Calculated properties

Task: estimate the rev-vdW-DF2 result for SiH3SiHSiH3 adsorbed on Si-terminated TaSi2(10-12) precovered with 7.9 Br per nm² (1.53 nm² cell) (remark: this method missed its lab check on clean surfaces; the surface itself rearranges; an adsorbed state may be short-lived; an adsorbate has partly split; the layer has a lower arrangement that the search missed; may include a further rebuilding of the surface).
Answer: shift in adsorption energy vs. the clean surface (positive if weaker) 1.97 eV

Task: estimate the r²SCAN result for Mn on Si's site in Si2N2O (Cmc21) (net spin 3 μB at charge 0 and 4 μB at charge -1) (remark: such barriers missed their lab check, and real ones can be far lower).
Answer: Marcus activation energy for electron capture by the defect in charge state 0 2.14 eV and nonradiative hole capture barrier in the Marcus approximation, charge state -1 before capture 0.32 eV

Q: What does HSE give for yttrium substituting for hafnium complexed with tungsten substituting for hafnium in m-hafnium dioxide (charge -1, spin 1, about C1 symmetry, nucleus: O with 1 W at 1.99 Å, 1 Hf at 2.03 Å and 1 Y at 2.29 Å, 1.99 Å from the atom with the most spin)?
A: The ¹⁷O principal hyperfine coupling constant (smallest in magnitude) is 1.03 MHz, the principal component of A(¹⁷O) with the second-largest magnitude is 4.57 MHz, the largest-magnitude principal value of the ¹⁷O hyperfine tensor is -5.16 MHz and the core-polarization contribution to the ¹⁷O isotropic hyperfine coupling constant is 1.70 MHz.

Task: estimate the DD-PBE0 on HSE06 geometries result for C on Al's site next to Hf on Al's site in α-Al2O3 (R-3c) (charge +1, spin 1/2, about C3 symmetry, nucleus: Al with 6 O at 1.77 to 2.21 Å, 3.0 Å from the atom with the most spin, mean of 3 alike) (remark: this charge is never the stable one; the isotropic part lacks core polarization).
Answer: ²⁷Al Fermi contact coupling A_iso 5.88 MHz and axial part b of the aluminum-27 hyperfine interaction (A∥ = A_iso + 2b) 1.11 MHz

Q: What does HSE06-D3(BJ) on r²SCAN+rVV10 geometries give for one S atom on free-standing monolayer h-BN with a 21.8° tilt grain boundary of pentagons and heptagons containing B–B bonds (the relaxed defect's faces differ, one named the top side) (remark: barely checked against measurements; a lower site may be missing)?
A: The adsorption energy at the most favorable site (isolated-atom reference, positive if exothermic) is 3.49 eV and the energy of the most stable site referenced to the pristine-sheet adatom is -2.71 eV.

Task: estimate the harmonic transition-state theory on optB88-vdW//rev-vdW-DF2 result for the reaction MoCp(CO)2(NO)* → MoCp(CO)(NO)* + CO* on Mo(321) precovered with 10.8 O per nm² (surface cell area 1.67 nm²) (remark: the same calculation in rev-vdW-DF2 missed its lab check on clean surfaces' barriers; may be too fast, as any rise to the separated fragments isn't counted).
Answer: decadic logarithm of the forward rate coefficient in s⁻¹ at 200 °C 3.9, decadic logarithm of the forward rate coefficient in s⁻¹ at 300 °C 5.5, decadic logarithm of the forward rate coefficient in s⁻¹ at 400 °C 6.6 and log₁₀ of the reaction probability per gas-surface collision at 300 °C, without blocking by the layer 0.0

Task: estimate the optB86b-vdW result for a parallel heterobilayer of MgCl2 on PtS2 with AbC AbC stacking (site letters run upward, cations lowercase and anions uppercase, layers constrained to equal in-plane lattice constants) (remark: not checked against measurements).
Answer: perpendicular distance between facing atomic planes of neighbouring layers 3.045 Å, electrostatic potential difference (vacuum above minus vacuum below) 223.7 mV, interlayer shear phonon frequency with the layers treated as rigid 19.9 1/cm and interlayer breathing frequency ω_LB in the rigid-layer model 35.9 1/cm

Task: estimate the PBEsol on HSE06 geometries result for Cd on Ga's site next to Mg on Ga's site in wurtzite GaN (P63mc) (charge -1, spin 1/2, about Cs symmetry, nucleus: Ga with 4 N at 1.93 to 1.96 Å, 5.12 Å from the atom with the most spin, mean of 2 alike) (remark: the isotropic part lacks core polarization).
Answer: isotropic hf interaction constant a of ⁶⁹Ga -11.1 MHz and Ga-69 dipolar hyperfine constant A_dip (A∥ = A_iso + 2A_dip) 2.17 MHz

Task: estimate the r²SCAN+rVV10//rev-vdW-DF2 result for SiH3N(CH3)2* ⟶ N(CH3)2* + SiH3* on Ni/Si-terminated NiSi(111) with an acetylacetonate areal density of 1.9 per nm² (1.54 nm² cell, acac: acetylacetonate) (remark: the same calculation in rev-vdW-DF2 missed its lab check on clean surfaces' barriers; no saddle, and the path may rise further).
Answer: maximum energy along the proposed reaction path, relative to the gas-phase reactant 0.05 eV

Task: estimate the G0W0@ωB97X-D3(BJ)//ωB97X-D3(BJ) result for gaseous TeHEt (name: ethylhydridotellurium) (remark: not checked against measurements).
Answer: electron binding energy of occupied level 8, numbered downward from the highest with degenerate levels taken together 19.0 eV, electron binding energy of occupied level 9, numbered downward from the highest with degenerate levels taken together 21.0 eV and electron binding energy of occupied level 10, numbered downward from the highest with degenerate levels taken together 24.6 eV

Task: estimate the GGA-PBEsol result for a single Mn adatom on Pt(111) (remark: the same calculation in r2SCAN+rVV10 missed its lab check on barriers).
Answer: surface migration energy by the hopping mechanism, easiest direction 0.157 eV

Task: estimate the LAK on r²SCAN geometries result for an O atom (bonded to 3 Ga; 3.91 Å from the defect) at interstitial H (charge -1; as a hydroxyl; nearest metals Ga at 2.5 Å, Ga at 2.5 Å, Ga at 2.8 Å, Ga at 2.9 Å and Ga at 3.1 Å) in Ga2O3 (amorphous) (remark: such values missed their lab check; a learned potential made the glass; metals trap two of the electrons).
Answer: ¹⁷O C_Q 3.61 MHz

Q: What does PBEsol on r²SCAN+rVV10 geometries give for rutile-structured TiO2 with Ti-site co-substitution of 2 La and 1 W per 16-f.u. supercell (lowest-energy configuration found, relaxed to zero stress, space group P1, parent rutile axes with a ≤ b) (remark: not checked against measurements; the rutile cell is partly reconstructed; the rutile cell can't hold a distortion that may lower it)?
A: The average BEC of Ti along a is 5.58 e, the ⟨Z*_bb⟩ of Ti is 5.59 e, the mean Z*_cc(Ti) is 6.28 e, the average BEC of W along a is 7.14 e, the ⟨Z*_bb⟩ of W is 6.85 e and the mean Z*_cc(W) is 7.42 e.

Task: estimate the r²SCAN with semicore states result for an In atom (bonded to 5 O at 2.01 to 2.34 Å) in amorphous In-Ga oxide (In:Ga = 3:1) (defect-free, quenched sample 5) (remark: such values missed their lab check, which had only other elements; a learned potential made the glass).
Answer: ¹¹⁵In nuclear quadrupole coupling constant (C_Q) -368 MHz

Q: What does ωB97X-D3(BJ) give for the vapour-phase ligand metathesis Pt(CH3)2(1,5-C8H12) + BCl3 → Pt(CH3)Cl(1,5-C8H12) + BCl2CH3 (cod: 1,5-cyclooctadiene)?
A: The length of the new platinum–chlorine bond in the first reaction product is 2.31 Å, the Mayer bond order of the new Pt-Cl bond in the first product is 0.78, the net atomic charge of Pt in the first product by Hirshfeld partitioning is 0.39 e, the r_B–C (new bond in product 2) is 1.56 Å, the Mayer bond order of the second product's new boron–carbon bond is 1.21 and the Hirshfeld atomic charge of B in the second reaction product is 0.18 e.

Q: What does rev-vdW-DF2 give for the band of the umbrella of CH3 bonded to C (mixed with the wag of CH2 bonded to C and O; 2 modes per cell) at the reacting site after the step O-H* + SiMe3(OEt) → O-SiMe2(OEt)* + CH4 on amorphous SiO2 surface with 4.1 OH groups per nm² (cell area 1.5 nm²) (remark: such values missed their lab check in r2SCAN+rVV10; one small patch, and a learned potential made the glass; the product may have lower forms)?
A: The mean harmonic wavenumber weighted by IR intensity is 1364 1/cm.

Task: estimate the ωB97M-V/SMD//B3LYP-D4 result for the aqueous cleavage of the Si-O bond of Si(OH)2-O in the ring Si(OH)2O(SiH2O)4 (a cluster model of SiO2) by HF2⁻ with NH4⁺ (associative reaction path, 1 M etchant as a preformed complex, 3 added explicit waters) (remark: this method missed its lab check).
Answer: gas-phase ΔE_el part of the activation Gibbs energy at 25 °C -53.5 kJ mol⁻¹, continuum solvation contribution to ΔG‡ at 25 °C 21.4 kJ mol⁻¹, ΔZPE‡ at 25 °C 12.6 kJ mol⁻¹, thermal correction to ΔH‡ at 25 °C (ZPE not included) -2.6 kJ mol⁻¹ and entropy correction (-TΔS) to the Gibbs activation energy at 25 °C 61.9 kJ mol⁻¹

Task: estimate the HSE06 at r²SCAN's lattice result for Si on Hf's site in HfZrO4 (Pc) (polar orthorhombic phase, Hf and Zr in alternate (001) planes, charge -1, C1 symmetry, local vibrational mode: the only one, mainly a stretch of O-Si) (remark: its lab check passed, but had no case like this).
Answer: harmonic vibrational wavenumber 845 1/cm

Task: estimate the optB86b-vdW on r²SCAN geometries result for vacancy-mediated migration of calcium in hexagonal niobium(III) nitride (P-6m2) (substitutional on the Nb site, paired with V_Nb) (remark: not checked against measurements; a structure wasn't relaxed in its final electronic state; activation energies built on it missed their lab check).
Answer: in-plane migration barrier, (001) plane 3.07 eV, upper bound on the 3D migration barrier 3.47 eV and highest transition-state energy among the impurity hops, referenced to the ground-state impurity–vacancy complex 1.07 eV

Task: estimate the HSE06 on r²SCAN geometries result for interstitial Ag at the Lomer edge dislocation in Si (Fd-3m) (Burgers vector 1/2⟨110⟩, line along ⟨110⟩, glide plane (001), core structure: 5/7 ring, one defect per 15.4 Å of line) (remark: the same calculation in r2SCAN missed its lab check; the crystal between the cell's cores is strongly sheared).
Answer: defect–dislocation interaction energy at defect charge q = +1, with attraction counted as positive 1.27 eV

Q: What does transition-state theory with Eckart tunneling on PW6B95-D3(BJ)//ωB97X-D3(BJ) give for the gas-phase abstraction Co(Me-amd)2 + CH3 → Co(CH3NC(CH2)NCH3)(Me-amd) + CH4 (Me-amd: N,N'-dimethylacetamidinate) (remark: not checked against measurements)?
A: The decadic logarithm of the reaction rate constant in cm³ per molecule per second at 100 °C in the high-pressure limit is -17.0, the decadic logarithm of the reaction rate constant in cm³ per molecule per second at 200 °C in the high-pressure limit is -16.3, the decadic logarithm of the reaction rate constant in cm³ per molecule per second at 300 °C in the high-pressure limit is -15.7 and the decadic logarithm of the reaction rate constant in cm³ per molecule per second at 400 °C in the high-pressure limit is -15.2.

Task: estimate the optB88-vdW//rev-vdW-DF2 result for Al(CH3)3 on Al-terminated Al3Ti(110) with 17.1 preadsorbed Al atoms per nm² (surface cell area 1.4 nm²) (remark: the same calculation in rev-vdW-DF2 missed its lab check on clean surfaces; an adsorbed state may be short-lived).
Answer: shift in adsorption energy vs. the clean surface (positive if weaker) 0.09 eV

Q: What does LAK on r²SCAN geometries give for a Zn atom (bonded to 4 O at 1.91 to 1.98 Å) in amorphous In-Ga-Zn oxide (In:Ga:Zn = 5:1:3) (defect-free, quenched sample 5) (remark: such values missed their lab check; a learned potential made the glass)?
A: The ⁶⁷Zn NQCC (C_Q) is 13.6 MHz.

Task: estimate the rev-vdW-DF2 on r²SCAN+rVV10 geometries result for one F atom on free-standing monolayer h-BN with a 21.8° tilt grain boundary of pentagons and heptagons containing B–B bonds (the relaxed defect's faces differ, one named the top side) (remark: r2SCAN+rVV10 missed the one such barrier measured; bonds of the sheet break open; partly strain, at r2SCAN+rVV10's lattice constant).
Answer: top-to-bottom penetration barrier from the landing site 3.32 eV, permeation barrier from below, referenced to the landing site 2.86 eV, E(TS) − E(sheet) − E(free atom) for passage through the sheet -0.19 eV, through-sheet TS energy relative to ½ F2 0.99 eV and energy relative to an adatom on the pristine sheet, at the transition state for passing through 1.89 eV